Computed values

Pd2Fe2Co3 (space group R3m); SevenNet-0 (machine-learned potential); mean atomic volume: 12.7 Å^3/atom
PdCo6 (space group C2/m); DFT-r2SCAN; density of states N(E) averaged over approximately E_F ± 0.2 eV: 0.797 states/eV per atom; spin polarisation near the Fermi level: -66.02 %; largest local spin magnetic moment μ_spin: 1.899 μB
BaCdO2 (space group P4/nmm), on the lattice of BaZnO2; DFT-r2SCAN; mean distance to the closest neighbouring atom: 2.171 Å; average of the 5 shortest interatomic distances from the Cd site: 2.138 Å
monoclinic Al5 Cu4 Rh1 (space group C2/m, No. 12), (010)-plane biaxial strain: +3%; r2SCAN+rVV10; mean atomic volume: 14.4 Å^3/atom